{"formula": "SrHgSiS4", "sg": "I-4", "xc": "r²SCAN+rVV10", "magnetic moment per atom [μB/atom]": 0.00}
{"formula": "TaO2F", "sg": "#62", "xc": "r²SCAN+rVV10", "magnetic moment per atom [μB/atom]": 0.00}
{"formula": "Na3Cd2OsO6", "sg": "#12", "xc": "DFT (r2SCAN)", "magnetic moment per atom [μB/atom]": 0.00}
{"formula": "IrI2Cl", "sg": "#12", "xc": "r²SCAN+rVV10", "magnetic moment per atom [μB/atom]": 0.00}
{"formula": "ilmenite-type NiMnO3", "sg": "R-3", "xc": "DFT (r2SCAN)", "magnetic moment per atom [μB/atom]": 0.20, "measured": "saturation moment per atom = 0.14 μB (ilmenite, approximate, per formula unit)"}
{"formula": "HfZrTi4", "sg": "#183", "xc": "DFT (r2SCAN)", "remark": "the magnetic order is undecided", "magnetic moment per atom [μB/atom]": 0.07}
{"formula": "P2OSF4", "sg": "P21/m", "xc": "r²SCAN+D4", "magnetic moment per atom [μB/atom]": 0.00}
{"formula": "Pr2NiZrO6", "sg": "#14", "xc": "r²SCAN+U", "remark": "4f moments left out", "magnetic moment per atom [μB/atom]": 0.00}